Simulation summary

Within DFT-r2SCAN, RhZn₂In [I4/mmm, no. 139] is found to have an E_f of -0.29 eV per atom. Within DFT-r2SCAN, Bi3SiO7 [P63] is found to have an E_f of -1.65 eV per atom. Within DFT-r2SCAN, Mg₂Ni₂In₃ [C2/m, no. 12] is found to have an E_f of -0.17 eV per atom. Within r²SCAN+rVV10, RbK₂Hg₂Br₇ [I4/mmm, no. 139] is found to have an E_f of -1.23 eV per atom. Within DFT-r2SCAN, Hf5TaFe6 [Cmmm] is found to have an E_f of -0.12 eV per atom. Sr₂Ir₂AlSi [P4mm, no. 99] was studied in DFT-r2SCAN, where its E_f equals -0.73 eV per atom. Ca3Rh2P3 [Cmcm] was studied in DFT-r2SCAN, where its E_f equals -1.11 eV per atom. Within DFT-r2SCAN, CaSc3Cu8 [P3m1] is found to have an E_f of -0.17 eV per atom. Co₂AsTe₂ [P6₃/mmc, no. 194] was studied in r²SCAN+rVV10, where its E_f equals -0.17 eV per atom. Within DFT-r2SCAN, Sc₅MgAg₃ [P6₃/mcm, no. 193] is found to have an E_f of -0.13 eV per atom. Mg3PN [Pnma] was studied in DFT-r2SCAN, where its E_f equals -0.89 eV per atom. Ga₂Te₂IBr [Cm, no. 8] was studied in r²SCAN+rVV10, where its E_f equals -0.53 eV per atom. Within DFT-r2SCAN, YAB (YAl3(BO3)4) [R32] is found to have an E_f of -3.08 eV per atom. Sr₂PdAuN [P4/mmm, no. 123] was studied in DFT-r2SCAN, where its E_f equals -0.67 eV per atom. Within r²SCAN+rVV10, Ce₂At₃Br₃ [P-6, no. 174] is found to have an E_f of -1.76 eV per atom. Within DFT-r2SCAN, SnGeMoO₆ [P4₂nm, no. 102] is found to have an E_f of -1.85 eV per atom.